Computed values

crystal & space group & functional & remark & formation enthalpy [eV per atom] \\
\hline
C1 Nb2 V1 & P6₃/mmc & rSCAN & doubtful: it includes the strain energy of another functional's geometry & -0.3 \\
Na2 Si1 Te4 Zn1 & I4̄ & MS2 & doubtful: it includes the strain energy of another functional's geometry & -0.5 \\
Al5 As6 In2 Sb1 & R3m & r2SCAN & - & -0.5 \\
SrCoSn2Ge & I4mm & RPA@r2SCAN & - & -0.3 \\